Calculated properties

ordered PbSi₀.₅Ge₀.₅O₃ [Fm3̄m, cubic]; HSE06 hybrid DFT; enthalpy of formation -1.60 eV per atom
Ni₂Sn₃ [R3̄c, rhombohedral]; HSE06 hybrid DFT (remark: doubtful: it includes the strain energy of another functional's geometry); enthalpy of formation -0.18 eV per atom
RbLiTeCl6 [P312]; rev-vdW-DF2 (remark: doubtful: it includes the strain energy of another functional's geometry); enthalpy of formation -1.34 eV per atom
SrYAgSSe₂ [Cmcm, orthorhombic]; BLYP; enthalpy of formation -1.69 eV per atom